We ran HSE06 hybrid DFT on S on the Sb site in GaAlSb2 (P-4m2) (alloy with ordered site occupancies) and found that its shortest S–Al bond length, q = 0 is 2.41 Å and its off-center distance of the S dopant, charge state 0 is 0.08 Å.